First-principles data

DFT-r2SCAN gives Sr4Zn (Cmcm, orthorhombic) a density of 2.93 g/cm3, an E_coh per atom of 1.81 eV/atom and a DOS at the Fermi level of 0.63 per eV per atom.

DFT-r2SCAN predicts that Ba3As4O12 (Im-3m, cubic) has a density of 6.31 g/cm3, a formation energy with respect to competing phases of 448 meV per atom, an E_coh per atom of 4.42 eV/atom and a DOS at the Fermi level of 0.07 per eV per atom.

DFT-r2SCAN gives BaGa2O4 (P21/m) a density of 6.15 g/cm3, a formation energy with respect to competing phases of 109 meV per atom and an E_coh per atom of 5.03 eV/atom.

r2SCAN+rVV10 predicts that Tb5ZnTe4 (C2/m, monoclinic) has a density of 8.00 g/cm3 and a DOS at the Fermi level of 0.364 per eV per atom.

DFT-r2SCAN predicts that Ag2CdSiSeS3 (Cm, monoclinic) has a density of 4.79 g/cm3, a formation energy with respect to competing phases of 25 meV per atom and an E_coh per atom of 3.39 eV/atom.

r2SCAN+rVV10 predicts that ZnAl4As4Se (R3m, rhombohedral) has a density of 4.04 g/cm3, a formation energy with respect to competing phases of 3 meV per atom and an E_coh per atom of 3.81 eV/atom.

r2SCAN+rVV10 gives AgInTeSe (I212121, orthorhombic) a density of 5.86 g/cm3, a formation energy with respect to competing phases of 11 meV per atom and an E_coh per atom of 3.16 eV/atom.

DFT-r2SCAN predicts that ordered Sr0.5Ca0.5P (P-62m, hexagonal) has a density of 3.00 g/cm3, a formation energy with respect to competing phases of -4 meV per atom and an E_coh per atom of 3.93 eV/atom.

DFT-r2SCAN predicts that Li6MgAl2 (Pnnm, orthorhombic) has a density of 1.28 g/cm3, a formation energy with respect to competing phases of 44 meV per atom, an E_coh per atom of 2.12 eV/atom and a DOS at the Fermi level of 0.36 per eV per atom.

DFT-r2SCAN gives BaRh2Ga2 (Fddd, orthorhombic) a density of 7.44 g/cm3, a formation energy with respect to competing phases of -61 meV per atom, an E_coh per atom of 4.47 eV/atom and a DOS at the Fermi level of 0.06 per eV per atom.

DFT-r2SCAN gives In2SbTe (P4/mmm, tetragonal) a density of 6.85 g/cm3, a formation energy with respect to competing phases of 113 meV per atom, an E_coh per atom of 2.65 eV/atom and a DOS at the Fermi level of 0.32 per eV per atom.

r2SCAN+D4 predicts that Cd(OH)Cl (P63mc, hexagonal) has a density of 4.61 g/cm3 and a formation energy with respect to competing phases of -32 meV per atom.

DFT-r2SCAN gives W2CoB2 (Immm) a density of 14.65 g/cm3, a formation energy with respect to competing phases of -17 meV per atom, an E_coh per atom of 7.03 eV/atom and a DOS at the Fermi level of 0.47 per eV per atom.

DFT-r2SCAN predicts that HfZrSeS5 (Pm) has a density of 4.78 g/cm3, a formation energy with respect to competing phases of 18 meV per atom and an E_coh per atom of 5.04 eV/atom.

r2SCAN+rVV10 predicts that ordered ZnSnSb0.5As1.5 (C2, monoclinic) has a density of 5.62 g/cm3, a formation energy with respect to competing phases of 14 meV per atom and an E_coh per atom of 2.98 eV/atom.

DFT-r2SCAN gives Dy2O2Te (I4/mmm, tetragonal) a density of 8.46 g/cm3 and a formation energy with respect to competing phases of 8 meV per atom.

r2SCAN+rVV10 gives Na4SnO4 (P-1, triclinic) a density of 3.46 g/cm3, a formation energy with respect to competing phases of 42 meV per atom and an E_coh per atom of 3.89 eV/atom.

DFT-r2SCAN gives antiperovskite Nd3InC a density of 6.87 g/cm3, a formation energy with respect to competing phases of -36 meV per atom and a DOS at the Fermi level of 0.31 per eV per atom.

DFT-r2SCAN gives Lu2RuCu3Si4 (Pma2, orthorhombic) (spin polarization neglected) a density of 8.17 g/cm3, an E_coh per atom of 5.18 eV/atom and a DOS at the Fermi level of 0.289 per eV per atom.

r2SCAN+rVV10 gives TeSe (P1) a density of 5.69 g/cm3, a formation energy with respect to competing phases of 2 meV per atom and an E_coh per atom of 2.62 eV/atom.

r2SCAN+rVV10 gives MgGeAs2 (I-42d, tetragonal) a density of 4.20 g/cm3, a formation energy with respect to competing phases of 13 meV per atom and an E_coh per atom of 3.35 eV/atom.

r2SCAN+rVV10 predicts that PtAg (P-6m2, hexagonal) has a density of 15.90 g/cm3, a formation energy with respect to competing phases of 12 meV per atom, an E_coh per atom of 4.71 eV/atom and a DOS at the Fermi level of 0.38 per eV per atom.

DFT-PBEsol predicts that Sc10Ga3Sb3 (P-62m, hexagonal) has a density of 5.01 g/cm3, a formation energy with respect to competing phases of -15 meV per atom and a DOS at the Fermi level of 0.72 per eV per atom.

DFT-r2SCAN gives Cu3VTe3Se (R3m, rhombohedral) a density of 5.90 g/cm3, a formation energy with respect to competing phases of 2 meV per atom and an E_coh per atom of 3.58 eV/atom.

DFT-r2SCAN predicts that Cu2MgSiTeSe3 (Cm, monoclinic) has a density of 4.86 g/cm3, a formation energy with respect to competing phases of 47 meV per atom and an E_coh per atom of 3.56 eV/atom.

Experimentally, Zr2S3 (cubic) has a density of 4.29 g/cm³ (theoretical density). DFT-r2SCAN gives Zr2S3 (Fddd) a density of 4.51 g/cm3, a formation energy with respect to competing phases of -8 meV per atom, an E_coh per atom of 5.91 eV/atom and a DOS at the Fermi level of 0.46 per eV per atom.

DFT-r2SCAN predicts that Th2CN (R-3m) has a density of 11.05 g/cm3, a formation energy with respect to competing phases of -3 meV per atom, an E_coh per atom of 7.16 eV/atom and a DOS at the Fermi level of 0.31 per eV per atom.

DFT-r2SCAN predicts that La2Pd15In2 (R-3m) has a density of 10.39 g/cm3, a formation energy with respect to competing phases of 105 meV per atom, an E_coh per atom of 4.38 eV/atom and a DOS at the Fermi level of 0.59 per eV per atom.

r2SCAN+D4 gives IOF3 (P212121, orthorhombic) a density of 4.34 g/cm3 and a formation energy with respect to competing phases of 5 meV per atom.

DFT-r2SCAN predicts that Nb5Ir (Cmmm, orthorhombic) has a density of 10.57 g/cm3, a formation energy with respect to competing phases of 27 meV per atom, an E_coh per atom of 6.85 eV/atom and a DOS at the Fermi level of 0.53 per eV per atom.

DFT-r2SCAN gives Cs2In2(Te4O10)(TeO3)2 (P-1, triclinic) a density of 5.26 g/cm3, a formation energy with respect to competing phases of -13 meV per atom and an E_coh per atom of 3.90 eV/atom.

r2SCAN+U gives Mg5O2(AsO4)2 (P-1, triclinic) a density of 3.57 g/cm3 and a formation energy with respect to competing phases of 91 meV per atom.